When the gas-phase dissociative electron attachment e⁻ + Sn(nBu)Cl2 → SnCl2⁻ + nBu is calculated with CCSD(T)//ωB97X-D3(BJ) (remark: not checked against measurements), the thermochemical threshold at 0 K is -0.68 eV.

When gaseous SiHF2Cl (name: chlorodifluorosilane) is calculated with binary-encounter-Bethe (BEB) theory on G0W0 levels//ωB97X-D3(BJ) (remark: not checked against measurements), the total EI cross section (200 eV) is 6.70 Å², the total EI cross section (500 eV) is 4.15 Å² and the total EI cross section (1000 eV) is 2.57 Å².

We ran PBEsol on r2SCAN+rVV10 geometries on a shorted capacitor of polar (Pca21) ZrO2 (111) between V(111) electrodes (6 cation planes thick, bcc V strained to fit the film, abrupt single-domain model, polarization counted from cubic fluorite) (remark: the same calculation in r2SCAN+rVV10 missed its lab check; an electrode reconstructed; includes any change in the interface's bonding) and found that its change in electron Schottky barrier height on polarization reversal (P away from minus toward the electrode) is -0.13 eV.

When the etch step *OH + *OH → *O + H2O(g) (H2O forming from OH and a neighbouring OH; once the site has reacted with 2 HBr) on uncovered monoclinic ZrO2 (001) (cell area 1.07 nm²) is calculated with RPBE//r2SCAN+rVV10 (remark: not checked against measurements; a higher saddle may lie on the way; the initial surface may have a lower form; the product is barely a minimum; the saddle covers only a later part of the step; the saddle covers only part of the step; the surface is metastable, as it has a lower form), the activation energy of the reverse reaction, measured from the adsorbed products is 0.02 eV.